crystal  system  method  remark  result
clean Mo(110) surface  C atom (in C2H6N; bonded to 3 H and N; one of 2 alike) of the adsorbed product of the step SiMe3(NMe2) → SiMe3* + NMe2*, coverage 0.89 per nm²  r²SCAN ΔSCF on r²SCAN+rVV10 geometries  not checked against measurements; the product may have lower forms  core-level C 1s binding-energy shift (relative to C bonded to 3 H and N in gaseous SiMe3(NMe2), after adding the adsorbate-free surface's work function) -1.14 eV; initial-state part of the C 1s shift (relative to C bonded to 3 H and N in gaseous SiMe3(NMe2), after adding the adsorbate-free surface's work function) 1.53 eV; final-state (screening) part of the C 1s shift (relative to C bonded to 3 H and N in gaseous SiMe3(NMe2), after adding the adsorbate-free surface's work function) -2.67 eV
the aqueous cleavage of the Hf-N bond of Hf(OH)3-NHHf(OH)3 (a cluster model of the oxidised surface of a nitride of Hf) by HF  3 further explicit waters, etchant at 1 mol/L, a path on which the metal first binds the new group  ωB97M-V/C-PCM//B3LYP-D4  this method missed its lab check; rough, as its top isn't a saddle; the metal has fewer neighbors than in many solids, so may react far more easily than its film; the metal may hold too few waters; ωB97M-V's barriers on metals are below measured ones; forms with a further bridge, which can be much lower, were left out  Gibbs energy barrier at 25 °C (largest rise from the reactants or any minimum reached first) 50.7 kJ/mol; log10 of the Eyring rate per bond in s⁻¹ (25 °C, 1 mol/L of etchant) 3.9